{"formula": "Ti3Sn7O20", "sg": "Cmmm, #65", "xc": "HSE06", "net magnetic moment [μB per atom]": 0.00}
{"formula": "Na4Si23", "sg": "Pm-3n", "xc": "r2SCAN, Reuss's bound at 300 K", "Reuss bulk modulus at 300 K by r2SCAN [GPa]": 79.7}
{"formula": "ScGaO3", "sg": "C2/m, #12", "xc": "r2SCAN with independent particles and HSE06's gap, at long wavelengths", "long-wave birefringence by independent particles": 0.066, "long-wave refractive index by independent particles": 1.89}
{"formula": "(10-1) La2B4O9 surface", "sg": "P-1, #2", "xc": "r2SCAN+rVV10", "ionization potential [eV]": 7.12}
{"formula": "Li2C6N9H2Cl", "sg": "P1", "xc": "r2SCAN+rVV10", "density [g/cm³]": 1.98, "energy above competing phases [meV/atom]": 42, "cohesive energy [eV/atom]": 5.27}
{"formula": "ordered InSb0.125As0.875", "sg": "F-43m, #216", "xc": "r2SCAN", "density [g/cm³]": 5.54, "energy above competing phases [meV/atom]": 13, "cohesive energy [eV/atom]": 2.97}
{"formula": "spinel Lu2CdSe4", "xc": "phonons at Γ and the response to a field (r2SCAN+rVV10)", "static permittivity, as AMSET was given it": 13.2, "polar phonon's effective energy [meV]": 24}
{"formula": "Ni5SbTe2", "sg": "I4/mmm, #139", "xc": "r2SCAN", "phonon-limited resistivity at 300 K along the best direction in r2SCAN [μΩ cm]": 20.17, "ratio of the highest to the lowest resistivity by direction in r2SCAN": 11.14, "phonon-limited resistivity at 77 K by Ziman's formula in r2SCAN [μΩ cm]": 5.22, "rise of the phonon-limited resistivity with temperature at 300 K in r2SCAN [% per K]": 0.354, "Drude lifetime of the electrons at 300 K in r2SCAN [fs]": 11.5, "plasma energy in r2SCAN [eV]": 3.83}